First-principles data

Formula, Case, Functional, Remark, Bond length O-H [Å], Shortest bond length O-Hf [Å], Longest bond length O-Hf [Å]
"bare, unpassivated (1̄11) surface of the monoclinic polymorph of HfO₂", "surface O atom (bonded to H and 2 Hf; 0.1 Å above the adsorbate-free surface's top heavy atom) beside reacted benzotriazole (split into C6H4N3 (on Hf) and H (on O)), coverage 0.76 per nm²", r2SCAN+rVV10, other products may be lower, 0.96, 2.16, 2.17